{"formula": "Cd5HgTe6", "sg": "P31m", "xc": "GGA-PBEsol", "bulk modulus B0 [GPa]": 41}